DFT results

[PBEsol on HSE06 geometries] monoclinic HfO2, Cr(Hf) defect, charge -2, spin 2, about C1 symmetry, nucleus: O with 2 Hf at 1.95 to 1.96 Å, 2.61 Å from the atom with the most spin: isotropic ¹⁷O hyperfine coupling a = -5.42 MHz, axial ¹⁷O hyperfine coupling b (A∥ = a + 2b) = -0.99 MHz, quadrupole coupling eQVzz/h of ¹⁷O = 0.81 MHz, net spin on the atom (in its Voronoi cell) = 0.030 electrons
[RPBE//rev-vdW-DF2] CH3O(a) → CH3(a) + O(a) on the Mo(111) facet: activation barrier from the adsorbed reactant = 1.34 eV
[r²SCAN+rVV10] rutile-type TiO2–SiO2 superlattice with (101) interfaces, 1 and 3 cation planes in turn, stress-free, space group P21 (remark: not checked against measurements): effective coordination number of Si = 5.9, largest displacement of Si from its ideal site = 0.11 Å, largest displacement of O from its ideal site = 0.20 Å
[binary-encounter-Bethe (BEB) theory on Hartree-Fock orbitals with an ωB97M-V threshold] gaseous PMe2Ph, name: dimethyl(phenyl)phosphine (remark: not checked against measurements): peak total electron-impact ionization cross section = 21.9 Å², electron energy at the peak of the ionization cross section = 71 eV